Calculated properties

1. La8RhIrPt2 [P2/m, No. 10]: r²SCAN elastic stiffness C11 22.9 GPa, elastic stiffness C12 35.3 GPa, elastic stiffness C13 21.4 GPa, elastic stiffness C22 70.0 GPa, elastic stiffness C23 37.2 GPa, elastic stiffness C33 75.0 GPa
2. MnRhPdZn [F-43m, No. 216]: r²SCAN elastic stiffness C11 218 GPa, elastic stiffness C12 143 GPa, elastic stiffness C44 98.8 GPa
3. Ag2MnSb2S6 [C2/m, No. 12]: r²SCAN elastic stiffness C11 107 GPa, elastic stiffness C12 36.7 GPa, elastic stiffness C13 38.1 GPa, elastic stiffness C22 107 GPa, elastic stiffness C23 37.3 GPa, elastic stiffness C33 81.4 GPa
4. C4H6CdClN2O4P [P-1, No. 2]: r2SCAN+rVV10 elastic stiffness C24 9.1 GPa, elastic stiffness C25 1.0 GPa, elastic stiffness C26 -15.5 GPa, elastic stiffness C34 -0.1 GPa, elastic stiffness C35 6.8 GPa, elastic stiffness C36 0.6 GPa
5. YHfNi2As2 [P6_3/mmc, No. 194]: r²SCAN elastic stiffness C11 263 GPa, elastic stiffness C12 132 GPa, elastic stiffness C13 68.7 GPa, elastic stiffness C33 201 GPa, elastic stiffness C44 80.1 GPa
6. Ca2LuNbO6 [P2_1/c, No. 14]: r²SCAN elastic stiffness C44 91.3 GPa, elastic stiffness C55 78.4 GPa, elastic stiffness C66 94.9 GPa, elastic stiffness C15 0.5 GPa, elastic stiffness C25 10.3 GPa, elastic stiffness C35 -14.5 GPa
7. SrNiIrCu [R3m, No. 160]: r²SCAN elastic stiffness C11 235 GPa, elastic stiffness C12 98.5 GPa, elastic stiffness C13 24.4 GPa, elastic stiffness C33 128 GPa, elastic stiffness C44 14.1 GPa, elastic stiffness C14 7.9 GPa
8. C2H3CdCl2N3S [P2_1/c, No. 14]: r2SCAN+rVV10 elastic stiffness C46 -1.1 GPa
9. YSn [Cmcm, No. 63]: r²SCAN elastic stiffness C44 52.9 GPa, elastic stiffness C55 57.7 GPa, elastic stiffness C66 37.9 GPa
10. C3H16Cd2N2O14S3 [P-1]: r2SCAN+rVV10 elastic stiffness C24 3.9 GPa, elastic stiffness C25 -2.0 GPa, elastic stiffness C26 -1.9 GPa, elastic stiffness C34 5.5 GPa, elastic stiffness C35 -6.3 GPa, elastic stiffness C36 -7.9 GPa
11. Sc2MnAg [P4/mmm, No. 123]: r²SCAN elastic stiffness C11 102 GPa, elastic stiffness C12 59.4 GPa, elastic stiffness C13 60.3 GPa, elastic stiffness C33 101 GPa, elastic stiffness C44 43.5 GPa, elastic stiffness C66 48.7 GPa
12. YRuGeSi [P21/m]: r²SCAN elastic stiffness C46 -4.5 GPa
13. Rb2CuTaS4 [Fddd, No. 70]: r2SCAN+rVV10 elastic stiffness C11 87.0 GPa, elastic stiffness C12 15.8 GPa, elastic stiffness C13 11.1 GPa, elastic stiffness C22 31.1 GPa, elastic stiffness C23 11.6 GPa, elastic stiffness C33 33.7 GPa
14. MnInZrF7 [Cmcm, No. 63]: r2SCAN+U elastic stiffness C44 10.4 GPa, elastic stiffness C55 13.3 GPa, elastic stiffness C66 21.0 GPa
15. Fe4RhIr3 [Pmmm]: r²SCAN elastic stiffness C11 299 GPa, elastic stiffness C12 221 GPa, elastic stiffness C13 221 GPa, elastic stiffness C22 420 GPa, elastic stiffness C23 98.6 GPa, elastic stiffness C33 418 GPa
16. LaYAgAu [Amm2, No. 38]: r²SCAN elastic stiffness C44 0.3 GPa, elastic stiffness C55 28.2 GPa, elastic stiffness C66 35.2 GPa